First-principles data

compound  symmetry  system  method  remark  result
Ga4AlSb5  Cm  Te substituting for Sb (site 1 of 5), 1 in 15  LDA  -  computed E$_{LUMO}$ − E$_{HOMO}$ 0.000 eV
trigonal InGa$_3$Se$_3$S  P3m1  Cl dopant on a Se site (site 3 of 3), with 16.7% chlorine  r²SCAN+D3(BJ)  -  computed E$_{LUMO}$ − E$_{HOMO}$ 0.000 eV
monoclinic Bi$_4$Se$_3$Te$_3$  Cm  Si dopant on a Bi site (site 3 of 4), sublattice concentration 1/12  HSE06  -  computed E$_{LUMO}$ − E$_{HOMO}$ 0.000 eV
tetragonal CuAlCr$_4$S$_8$  I$\bar{4}$m2  -  PBE  -  computed E$_{LUMO}$ − E$_{HOMO}$ 0.078 eV
CaCl2-type GeO$_2$  Pnnm  N dopant on an O site, doped at 1 in 16, biaxially strained by -1% in the (100) plane  HSEsol  -  computed E$_{LUMO}$ − E$_{HOMO}$ 2.818 eV; total magnetization of the cell 1 Bohr magnetons; max. atomic spin moment m$_s$ 0.626 Bohr magnetons
WMoS$_4$  -  neutral S antisite on the Mo site in a sheet, 36 atoms per supercell  HSE06  -  computed E$_{LUMO}$ − E$_{HOMO}$ 0.821 eV
orthorhombic WMoSe$_4$  Pmmn  Bi dopant on a Se site (next to 2 Mo and 1 W), with 6.25% bismuth  r²SCANh  -  computed E$_{LUMO}$ − E$_{HOMO}$ 0.000 eV
NbP  Imm2  under +0.75% of biaxial strain in the (100) plane  mBJ  -  computed E$_{LUMO}$ − E$_{HOMO}$ 0.000 eV
trigonal SiGe  P3m1  neutral Si-site vacancy, 36 atoms per supercell  PBE  -  computed E$_{LUMO}$ − E$_{HOMO}$ 0.000 eV
MoSn2  P6222  neutral Sn vacancy, 27-atom cell  PBEsol  -  computed E$_{LUMO}$ − E$_{HOMO}$ 0.000 eV
monoclinic GeSi$_5$  P2/m  Al dopant on a Ge site, sublattice concentration 1/4  PBE  -  computed E$_{LUMO}$ − E$_{HOMO}$ 0.000 eV; computed max. energy gap near E$_F$ 0.281 eV
TaNbP2  Imm2  Si substituting for P (next to 4 Nb and 2 Ta), 1 in 18  r²SCAN+D3(BJ)  -  computed E$_{LUMO}$ − E$_{HOMO}$ 0.000 eV
InAs  I-4m2  S substituting for As, under -1% of biaxial strain in the (001) plane, 6.25% S  PBE+D4  -  computed E$_{LUMO}$ − E$_{HOMO}$ 0.000 eV
orthorhombic Cu$_2$FeSnS$_4$  Fmm2  -  PBEsol  -  computed E$_{LUMO}$ − E$_{HOMO}$ 0.000 eV
rhombohedral Cd$_3$HgSeTe$_3$  R3m  Cl dopant on a Se site, sublattice concentration 1/4  LDA  -  computed E$_{LUMO}$ − E$_{HOMO}$ 0.000 eV
trigonal GaAlNP  P3m1  neutral Ga-site vacancy (next to 1 N and 3 P), -1% biaxial strain in the (0001) plane of the ordered structure, 32-atom supercell  PBE0  -  computed E$_{LUMO}$ − E$_{HOMO}$ 0.000 eV
trigonal Ga$_2$AlSb$_3$  P3m1  neutral Al antisite on the Sb site (next to 3 Al and 1 Ga), 24 atoms per supercell  PBE  -  computed E$_{LUMO}$ − E$_{HOMO}$ 0.000 eV
triclinic Ga$_4$Te$_3$S  P1  Fe dopant on a Ga site (site 4 of 4), sublattice concentration 1/16  rVV10  doubtful: the moment doesn't fit the electron count, so bands are partly filled on this k-mesh  computed E$_{LUMO}$ − E$_{HOMO}$ 0.000 eV
trigonal In$_2$AlAs$_3$  P3m1  -  PBE  -  computed E$_{LUMO}$ − E$_{HOMO}$ 0.000 eV
trigonal CdHg$_2$SeTe$_2$  P3m1  S dopant on a Se site, sublattice concentration 1/4  PBE+D3  -  computed E$_{LUMO}$ − E$_{HOMO}$ 0.000 eV
CuPt-ordered Ga$_2$PAs  -  neutral As-site vacancy, 28 atoms per supercell  PBE  -  computed E$_{LUMO}$ − E$_{HOMO}$ 0.000 eV
monoclinic Sn$_3$GeTe$_4$  Cm  biaxially strained by +1.2% in the (10$\bar{1}$0) plane ({211} in cubic notation)  PBE  -  computed E$_{LUMO}$ − E$_{HOMO}$ 0.037 eV
cubic antiperovskite Ca$_3$PbO  -  Cd dopant on a Pb site, sublattice concentration 1/8  AM05+U  doubtful: the moment doesn't fit the electron count, so bands are partly filled on this k-mesh  computed E$_{LUMO}$ − E$_{HOMO}$ 0.000 eV
trigonal CdZn$_5$S$_3$Se$_3$  P3m1  P dopant on a S site (site 2 of 3), sublattice concentration 1/9  HSE06  -  computed E$_{LUMO}$ − E$_{HOMO}$ 0.000 eV